| Compound | Symmetry | Theory | Plasma frequency of the conduction electrons [eV] |
|---|---|---|---|
| Ca2Al3Sn | Cm | r²SCAN, from the optical spectrum | 3.78 |